DFT results

r²SCAN run on an extra Zn atom in hydrogenated amorphous silicon carbonitride (SiCN:H) with 21% H, Fermi level at mid-gap (remark: not checked against measurements; the glass is a bond-switching model; no lower charge was tried; the guest binds to a flaw of the glass in some cells) finished: most stable charge state = 0.00 e